{"formula": "NiAl (nickel monoaluminide)", "sg": "Pm-3m", "case": "step edge parallel to [001] between (110) terraces, single-height step on vicinal (430) with 14.2 Å wide terraces, no reconstruction, PBEsol lowest-energy edge at midpoint chemical potentials, minimum coordination number 8 at Al, 0.5 extra Al atoms per repeat unit with respect to the bulk and terraces", "xc": "LDA on rescaled PBEsol geometries", "remark": "the same calculation in r2SCAN+rVV10 missed its lab check", "step formation energy per period (chemical potentials midway between the pure elements' limits) [meV]": 265, "step formation energy per length (chemical potentials midway between the pure elements' limits) [meV/Å]": 93.5, "step formation energy per period (Ni-rich, at pure Ni's chemical potential) [meV]": 620, "step formation energy per period (Al-rich, at pure Al's chemical potential) [meV]": -90}
{"formula": "Ru (ruthenium)", "sg": "P63/mmc", "case": "step edge parallel to [0001] between (10-10) terraces, one-layer step derived from non-reconstructed vicinal (4-1-30), 9.4 Å terraces capped by a narrowly spaced plane pair, second most energetically favorable edge termination at the PBEsol level, its lowest-coordination site being Ru with 5 nearest neighbors", "xc": "LDA on rescaled PBEsol geometries", "remark": "the same calculation in r2SCAN+rVV10 missed its lab check", "step formation energy per period [meV]": 1206, "step formation energy per length [meV/Å]": 285.7}